Computed values

O₂PbV (space group No. 166), ε = +2% along [112̄0], all other strain components zero / DFT (LDA) / density of electronic states g(E) within roughly 0.2 eV on either side of the Fermi level: 0.965 states/eV per atom / average vF: 2.193 10⁵ m/s / spin polarization near EF: 90.24 % / maximum atom-resolved spin moment: 1.687 μB